{"compound": "CuBe2", "space_group": "Fd-3m", "system": "(001) top surface, current in that plane and perpendicular to [110], single crystal with fully diffuse surfaces", "method": "r2SCAN + a Boltzmann size-effect model", "remark": "not checked against measurements; its bulk resistivity comes from a calculation that missed its lab check", "resistivity at 295 K for a film thickness of 5 nm [μΩ·cm]": 17.2, "resistivity at 295 K for a film thickness of 10 nm [μΩ·cm]": 11.4, "resistivity at 295 K for a film thickness of 20 nm [μΩ·cm]": 8.19}
{"compound": "CaAuSn", "space_group": "No. 44", "system": "r2SCAN-optimized geometry with lattice parameters a < b < c", "method": "hybrid DFT (HSE06)", "G/A (ballistic) across (001) [×10¹⁵ S/m²]": 0.206, "G/A (ballistic) across (100) [×10¹⁵ S/m²]": 0.234, "G/A (ballistic) across (010) [×10¹⁵ S/m²]": 0.333, "G/A (ballistic) across (110) [×10¹⁵ S/m²]": 0.275, "G/A (ballistic) across (101) [×10¹⁵ S/m²]": 0.224, "G/A (ballistic) across (011) [×10¹⁵ S/m²]": 0.299}
{"compound": "bare Mo(110)", "system": "O atom (bonded to 3 Mo of the surface) of reacted N2O (split into N2 (on Mo) and O (on Mo)), coverage 0.89 per nm²", "method": "r2SCAN+rVV10", "remark": "other products may be lower", "shortest O–Mo bond length to the surface [angstrom]": 2.01, "maximum O–Mo bond distance to the substrate [angstrom]": 2.06, "height relative to the topmost heavy atom of the surface before adsorption [angstrom]": 1.2}
{"compound": "CCHC(C)CHC adsorbed on Ru(10-11)", "method": "rev-vdW-DF2", "net adsorbate charge (Bader partitioning of the electron density) [e]": -1.62, "Δφ on adsorption at 0.93 nm² per adsorbate [eV]": -0.42, "highest unscaled harmonic adsorbate frequency ω_max [cm^-1]": 3032}
{"compound": "gas-phase dissociative electron attachment e⁻ + InCl2(NMe2) → InCl(NMe2) + Cl⁻", "method": "B2GP-PLYP-D3(BJ)//ωB97X-D3(BJ)", "remark": "not checked against measurements", "thermodynamic threshold (T = 0 K) [eV]": 0.12}
{"compound": "amorphous SiO2 film surface with an areal OH density of 4.1/nm²", "system": "WCl5 adsorbed on a full inhibitor layer of acetic acid (bound by AcOH + OH* → C2H3O2* + H2O; 3.4 per nm²), surface cell area 1.45 nm², p = 10 Pa", "method": "transition-state theory on rev-vdW-DF2//r2SCAN+rVV10", "remark": "not checked against measurements; one patch of a glass that a learned potential made; the slab has a lower form; with estimated vibrations", "lg θeq for molecular adsorption at 400 °C, with no reactions considered": -5.7}
{"compound": "tetragonal rutile tin(IV) oxide", "system": "O-site N, charge q = 0, spin moment 1 μB, n_def = 1×10²⁰ cm⁻³, orientationally averaged", "method": "PBEsol (partly with r2SCAN force constants) + T-matrix and Boltzmann transport", "remark": "the same calculation in r2SCAN missed its lab check; leaves out scattering by the defect's spin or reorientation", "κ_lat at 300 K with boundary scattering (L = 20 nm) [W/(m K)]": 10.6, "κ_lat at 300 K with boundary scattering (L = 100 nm) [W/(m K)]": 19.8, "κ_lat at 300 K with boundary scattering (L = 1000 nm) [W/(m K)]": 30.2}
{"compound": "sodium–xenon neutral-atom pair in isolation", "system": "lowest-energy state found, with respect to the isolated atoms", "method": "scalar-relativistic Hartree-Fock", "remark": "not checked against measurements", "interatomic potential at 1.2 Å [eV]": 52.56, "interatomic potential at 1.3 Å [eV]": 38.20, "interatomic potential at 1.4 Å [eV]": 28.29, "interatomic potential at 1.5 Å [eV]": 21.07, "interatomic potential at 1.6 Å [eV]": 15.67, "interatomic potential at 1.8 Å [eV]": 8.543}
{"compound": "initially clean Ir(111) after adsorption of 7.9 F atoms per nm²", "system": "removal of one surface atom as IrF6(g), 0.76 nm² slab cell", "method": "rev-vdW-DF2//r2SCAN+rVV10", "remark": "not checked against measurements; an upper bound", "energy required for removal at the least strongly held site found, any ligands being taken from the surface [eV]": 5.85}
{"compound": "monoclinic hafnium(IV) oxide", "space_group": "No. 14", "system": "Hf-site Cu, spin state with total moment 2 μB for defect charge -1 and 1 μB for defect charge -2, metastable form of the defect at charge -2", "method": "HISS", "remark": "the spin is unsure; the host also self-traps holes; from an extrapolated curve; such barriers missed their lab check, and real ones can be far lower", "ΔEb for hole capture, q = -2 (classical, from potential energy curves along the configuration coordinate) [eV]": 0.25}
{"compound": "gaseous TaCl4Br", "system": "name: bromotetrachlorotantalum", "method": "PBE0-D3(BJ)//ωB97X-D3(BJ)", "remark": "not checked against measurements", "vertical ionisation energy (VIE) [eV]": 10.53, "adiabatic ionisation potential (AIP) [eV]": 9.68, "vertical electron affinity [eV]": 2.32, "adiabatic electron affinity Eea [eV]": 2.53, "VDE of the anion [eV]": 2.79}
{"compound": "Ge-H scission by F⁻(aq) (SiGe model cluster: Ge(SiH3)(OH)2-H)", "system": "associative attack at 1 molar etchant, with 3 more water molecules included explicitly", "method": "B3LYP-D4/C-PCM", "remark": "this method missed its lab check; ωB97M-V's barriers for Ge and SiGe are far above those from measured etch rates", "free energy difference at 25 °C between the two points that fix the ωB97M-V barrier (upper minus lower) [kJ mol⁻¹]": 143.2}
{"compound": "the gas-phase dissociative electron attachment e⁻ + SiMeCl → SiMe + Cl⁻", "method": "B2GP-PLYP-D3(BJ)//ωB97X-D3(BJ)", "remark": "not checked against measurements", "thermodynamic threshold (T = 0 K) [eV]": 0.97}
{"compound": "gas-phase ion-pair formation e⁻ + Ir(Me-amd)2 → Ir(Me-amd)⁺ + Me-amd⁻ + e⁻", "system": "Me-amd: N,N'-dimethylacetamidinato", "method": "PBE0-D3(BJ)//ωB97X-D3(BJ)", "remark": "not checked against measurements", "thermodynamic threshold (T = 0 K) [eV]": 9.40}
{"compound": "TiH(NH2)F/TiN(100) with mixed N/Ti termination", "method": "rev-vdW-DF2", "remark": "this method missed its lab check", "reaction energy to form it from solid titanium and gaseous HF, NH3 and H2 [eV]": -3.40}
{"compound": "solid Cr(C8H10)(CO)3 (C8H10 has SMILES Cc1cccc(C)c1)", "system": "P21/m molecular crystal with 2 formula units in the primitive unit cell", "method": "PBE0-D4//rev-vdW-DF2", "remark": "the same calculation in rev-vdW-DF2 missed its lab check on differences between like compounds; melting and decomposition are ignored; this method overstates metal-organics' vapor pressures, on average over tenfold", "log10 of the vapor pressure in Pa at 25 °C": -0.8, "log10 of the vapor pressure in Pa at 50 °C": 0.5, "log10 of the vapor pressure in Pa at 100 °C": 2.6, "log10 of the vapor pressure in Pa at 150 °C": 4.1, "sublimation temperature at 1 Torr vapor pressure [K]": 361}